Q: What does optB88-vdW//rev-vdW-DF2 give for the reaction CH3CHC* → CH2CHC* + H* on Co/Si-terminated CoSi(100) (remark: the same calculation in rev-vdW-DF2 missed its lab check)?
A: The activation barrier from the adsorbed reactant is 0.65 eV.

Task: estimate the ωB97M-V//ωB97X-D3(BJ) result for gaseous Ru(allyl)I (name: (allyl)iodoruthenium).
Answer: Ru 4d share of the extra electron's orbital in the relaxed anion 98 % and root-mean-square radius of the extra electron's orbital in the relaxed anion 1.1 Å